{"formula": "rhombohedral Ag3Rb2CsAs2", "sg": "R-3m", "case": "-3% biaxial strain in the (0001) plane", "xc": "DFT-PBEsol", "electron band mass [m_e]": 0.22}